Calculated properties

LiRhGa5 intermetallic (#123) by r2SCAN → dNN(Rh–Ga) 2.54 angstrom, distance between nearest gallium atoms 2.68 angstrom, dNN(Li–Ga) 2.74 angstrom
DyOsB4 (dysprosium osmium boride) (#55) by r2SCAN → distance between nearest boron atoms 1.71 angstrom, dNN(Os–B) 2.25 angstrom, dNN(Dy–B) 2.64 angstrom
C12H15N5O3 (#2) by r2SCAN+rVV10 → dNN(H–N) 1.03 angstrom, dNN(C–H) 1.08 angstrom, dNN(C–N) 1.16 angstrom, dNN(C–O) 1.22 angstrom, distance between nearest carbon atoms 1.39 angstrom
Ni6Ge2As (P-62m) by r2SCAN → dNN(Ni–Ge) 2.30 angstrom, dNN(Ni–As) 2.31 angstrom
Si (#74) by r2SCAN → distance between nearest silicon atoms 2.30 angstrom
Sm4HoN5 (samarium holmium nitride) (#79) by r2SCAN → dNN(Ho–N) 2.43 angstrom, dNN(Sm–N) 2.48 angstrom
EuMg3SiN4 (#88) by r2SCAN → dNN(Si–N) 1.76 angstrom, dNN(Mg–N) 2.00 angstrom, dNN(Eu–N) 2.63 angstrom
TaNbPt2Ga2 intermetallic (#6) by r2SCAN → dNN(Pt–Ga) 2.60 angstrom, dNN(Ta–Pt) 2.60 angstrom, dNN(Nb–Pt) 2.61 angstrom
Ba2Ag2Zn intermetallic (#12) by r2SCAN → dNN(Ag–Zn) 2.69 angstrom, dNN(Ba–Ag) 3.39 angstrom
Pd7Pt intermetallic (#225) by r2SCAN → distance between nearest palladium atoms 2.77 angstrom, dNN(Pd–Pt) 2.77 angstrom
Ba2Ag3Ga5 intermetallic (#115) by r2SCAN → dNN(Ag–Ga) 2.66 angstrom, distance between nearest gallium atoms 2.68 angstrom, distance between nearest silver atoms 2.74 angstrom, dNN(Ba–Ga) 3.49 angstrom
Sc3MgC (scandium magnesium carbide) (#12) by r2SCAN → dNN(Sc–C) 2.18 angstrom, dNN(Sc–Mg) 3.17 angstrom